{"formula": "SiO2-capped Si0.75Ge0.25(110) pseudomorphically strained to silicon", "case": "Si atom (bonded to 3 O at 1.62 to 1.64 Å and 1 Si at 2.41 Å; 1.3 Å from the defect's centre; 2.6 Å into the amorphous SiO2 from the interface) at an O vacancy (charge 0; 3.4 Å into the amorphous SiO2 from the interface) in a stack", "xc": "hybrid DFT (HSE06)", "remark": "one small model of the interface", "q_IAO(Si) in the ground state [e]": 1.38}
{"formula": "Si4O5N2 on (001) silicon", "case": "Si atom (bonded to 1 H at 1.47 Å, 2 O at 1.61 to 1.62 Å and 1 N at 1.72 Å; 1.9 Å from the defect's centre; 4.6 Å into the amorphous Si4O5N2 from the other interface) at an O vacancy (charge +1; spin moment 1 μB; 4.7 Å into the amorphous Si4O5N2 from the interface) in a stack", "xc": "hybrid DFT (HSE06)", "remark": "one small model of the interface; atoms move off their sites; a bond of the stack has broken", "q_IAO(Si) in the ground state [e]": 1.53}